formula & functional & remark & result \\
\hline
FeNi₃(100) on ZrGeO₄(001) & r2SCAN+rVV10 with HSE06 band edges & this method failed a lab check: a barrier's change between two metals on one substrate & Schottky barrier to the conduction band 1.32 eV; Schottky barrier to the valence band 4.50 eV \\
Ag₂BaGeS₄(100) with an YSi(001) overlayer & r2SCAN+rVV10 & this method failed a lab check: work of separation & work of separation per unit area 1.12 J m-2 \\
AlSb(110)/BeSe(110) & r2SCAN+rVV10 with HSE06 band edges & - & valence-band edge of AlSb above that of BeSe 1.07 eV; conduction-band edge of AlSb above that of BeSe -0.71 eV \\
TmOI(001) with a LuS(100) overlayer & r2SCAN+rVV10 & this method failed a lab check: work of separation & work of separation per unit area 0.59 J m-2 \\
TiC(100) on Si(100) & r2SCAN+rVV10 with HSE06 band edges & this method failed a lab check: a barrier's change between two metals on one substrate & Schottky barrier to the conduction band 0.43 eV; Schottky barrier to the valence band 0.69 eV \\
Ru(0001) on Sr-ended SrHfO3(010) (orthorhombic perovskite structure) & r2SCAN+rVV10 & this method failed a lab check: a work of adhesion's change between two substrates & interface separation energy 1.07 J m-2; metal–substrate work of adhesion Wa (not exceeding 2σ_metal) 1.07 J m-2; angle of contact 132 deg \\
Pnma Sb2Se3(101) on Cc Ga2Se3(010) & r2SCAN+rVV10 with HSE06 band edges & - & valence-band edge of Sb₂Se₃ above that of Ga₂Se₃ -0.57 eV; conduction-band edge of Sb₂Se₃ above that of Ga₂Se₃ -1.29 eV \\
Ge(110)/VCoSi interface & r2SCAN with HSE06 band edges & this method failed its lab check & Schottky barrier to the conduction band 0.55 eV; Schottky barrier to the valence band 0.10 eV \\
PbSe(111) with a Cu₃Al(100) overlayer & r2SCAN+rVV10 & this method failed a lab check: work of separation & work of separation per unit area 0.56 J m-2 \\
Ni(111) on a SrO(001) substrate & r2SCAN+rVV10 with HSE06 band edges & - & Schottky barrier to the conduction band 2.67 eV \\
Pt(001) on a CoO-terminated PtCoO₂(011̄1) substrate & r2SCAN+rVV10 & - & interface separation energy 2.91 J m-2; metal–substrate work of adhesion Wa (not exceeding 2σ_metal) 2.91 J m-2; angle of contact 80 deg; interfacial separation 1.29 Å \\
Pm-3n Nb3Pt(100) on C2/m NbSb2(20-1) & r2SCAN+rVV10 & - & work of separation per unit area 2.87 J m-2; shortest film–substrate distance 2.70 Å; Φ(Nb₃Pt) − Φ(NbSb₂) -0.39 eV \\
CdZnTe₂(110)/Mo interface & r2SCAN with HSE06 band edges & this method failed a lab check: a barrier's change between two contacts on one III–V crystal; this method failed a lab check: a barrier's change between two nitrides or other such compounds on Si or Ge & Schottky barrier to the conduction band 0.45 eV; Schottky barrier to the valence band 1.02 eV \\
InAs/GaAs0.0625Sb0.9375 on GaSb(001) & HSE06 + SOC & - & conduction-band edge of GaAs₀.₀₆₂₅Sb₀.₉₃₇₅ above that of InAs 0.783 eV; valence-band edge of InAs above that of GaAs₀.₀₆₂₅Sb₀.₉₃₇₅ -0.546 eV; computed energy gap of InAs 0.263 eV; computed energy gap of GaAs₀.₀₆₂₅Sb₀.₉₃₇₅ 0.500 eV \\
I4/mmm SrGa4(112) on R-3m CuCrO2(1-102) & r2SCAN+rVV10 & - & shortest film–substrate distance 2.39 Å; interface dipole -0.54 eV \\
AlGaN₂(0001̄)/PdSn₃ interface & r2SCAN with HSE06 band edges & this method failed its lab check & Schottky barrier to the conduction band 2.47 eV; Schottky barrier to the valence band 1.72 eV \\